When the (001) surface of Sc3Ni2Al4 (Cmcm) is calculated with r²SCAN, the γ_surf is 1.8 J m-2.
When a (110)-oriented surface of Zn2GaPN4 (I-4) is calculated with r²SCAN (remark: may be polar), the γ_surf is 2.3 J m-2.
We ran r²SCAN on a (032)-oriented surface of Ag2HgGeS4 (Pc) (remark: perhaps lowered by a distortion) and found that its γ_surf is 0.3 J m-2.
When a (100)-oriented surface of double perovskite Sr2InReO6 is calculated with r²SCAN, the γ_surf is 0.6 J m-2.
We ran r²SCAN on a (101)-oriented surface of AlAsO4 (I-4) (remark: may be polar) and found that its γ_surf is 1.3 J m-2.
When a (110)-oriented surface of A-site-ordered perovskite NaCu3Ru4O12 is calculated with r²SCAN, the γ_surf is 1.4 J m-2.
We ran r²SCAN on the (10-12) surface of Hf2AgN (P63/mmc) and found that its γ_surf is 1.9 J m-2.
When a (1-10)-oriented surface of Sr24Hf6O35S (P1) is calculated with r²SCAN, the γ_surf is 0.8 J m-2.
When a (101)-oriented surface of CdSnGeAsP (P1) (another cut of the same face) is calculated with r2SCAN+rVV10 (remark: may be polar), the γ_surf is 0.9 J m-2.
When a (112)-oriented surface of LiSiBO4 (I-4) is calculated with r2SCAN+rVV10, the γ_surf is 1.4 J m-2.
We ran r2SCAN+rVV10 on a (001)-oriented surface of ZnSnF4 (P-1) and found that its γ_surf is 0.3 J m-2.
When the (11-23) surface of Hf3N (R-3c) is calculated with r2SCAN+rVV10, the γ_surf is 2.3 J m-2.
When a (10-11)-oriented surface of IrO3 (R-3c) is calculated with r²SCAN, the γ_surf is 1.2 J m-2.
We ran r²SCAN on a (312)-oriented surface of pyrite-type SnO2 (Pa-3) and found that its γ_surf is 1.6 J m-2.
We ran r²SCAN on a (110)-oriented surface of Pr2Pd2Ag (P4/mbm) and found that its γ_surf is 1.1 J m-2.
We ran r2SCAN+rVV10 on the (100) surface of Ag8CoSn3Te4S8 (Fmm2) and found that its γ_surf is 0.5 J m-2.
We ran r2SCAN+rVV10 on the (120) surface of BaHgSe2 (Pmc21) and found that its γ_surf is 0.5 J m-2.
When a (02-21)-oriented surface of Ti3NbAl2 (P-3m1) is calculated with r²SCAN, the γ_surf is 2.4 J m-2.
We ran r²SCAN on a (02-1)-oriented surface of Ba(O2)2 (P-1) (remark: perhaps lowered by a distortion) and found that its γ_surf is 0.2 J m-2.
When a (201)-oriented surface of La5In2 (C2/c) is calculated with r²SCAN, the γ_surf is 0.8 J m-2.
We ran r²SCAN on a (010)-oriented surface of ordered Mg2Zr0.5Ti2.5O8 (Cm) and found that its γ_surf is 1.3 J m-2.
We ran r²SCAN on a (101)-oriented surface of ordered NiSn0.75Si0.25 (P21/m) (without spin polarization) and found that its γ_surf is 1.2 J m-2.
We ran r²SCAN on the (111) surface of NiFe8Ga7Te8O48 (C2) and found that its γ_surf is 1.0 J m-2.
We ran PBEsol on the (211) surface of HfNi4Pd (F-43m) (no spin) and found that its γ_surf is 2.6 J m-2.
We ran r²SCAN on a (011)-oriented surface of Y2Zn3 (Immm) and found that its γ_surf is 1.1 J m-2.
We ran r²SCAN on a (131)-oriented surface of Hf2ZrAs (Cmcm) and found that its γ_surf is 1.9 J m-2.
When the (100) surface of ScPd3Sn (Cmcm) is calculated with r²SCAN, the γ_surf is 1.2 J m-2.
We ran r²SCAN on the (010) surface of Cu2CdGeSe2S2 (Pmn21) and found that its γ_surf is 0.2 J m-2.
When a (103)-oriented surface of Ti2MoPd (P4/mmm) is calculated with r2SCAN+rVV10, the γ_surf is 2.6 J m-2.
When a (0001)-oriented surface of Zr2Mn3Ni (R-3m) is calculated with r²SCAN, the γ_surf is 2.4 J m-2.
We ran r2SCAN+rVV10 on a (111)-oriented surface of In4Sb3Se (I-42m) and found that its γ_surf is 0.4 J m-2.
We ran r²SCAN on a (121)-oriented surface of Ni7Ge4 (Imm2) (without spin polarization) and found that its γ_surf is 1.6 J m-2.